DFT results

We ran r2SCAN+rVV10 on Sn2Sb2Te5 (space group C2/m, monoclinic) and found that its ΔHf is -0.16 eV/atom.

Experiment gives MnMoO4 (C2/m) a formation enthalpy of -284.8 kcal/mol (298 K, solution calorimetry). When the manganese molybdenum oxide MnMoO4 (space group I4_1md, tetragonal) is calculated with r²SCAN, the ΔHf is -2.06 eV/atom.

When the magnesium titanium selenide Mg3TiSe5 (space group P2/c, monoclinic) is calculated with r2SCAN+rVV10, the ΔHf is -1.39 eV/atom.

We ran r²SCAN on the calcium vanadium phosphide Ca5VP4 (space group Pmc2_1, orthorhombic) and found that its ΔHf is -1.12 eV/atom.

We ran r²SCAN on the tantalum nitride Ta5N3 (space group P321, trigonal) and found that its ΔHf is -1.06 eV/atom.

We ran r²SCAN on intermetallic CaNdNi6 (space group R3m, rhombohedral) and found that its ΔHf is -0.21 eV/atom.

When the neodymium ruthenium oxide NdRu2O5 (space group Cmcm, orthorhombic) is calculated with r²SCAN, the ΔHf is -1.79 eV/atom.

In experiments on MgS (rock salt, Fm-3m), the formation enthalpy is -346 kJ/mol. We ran r²SCAN on wurtzite MgS (space group P63mc) and found that its ΔHf is -1.65 eV/atom.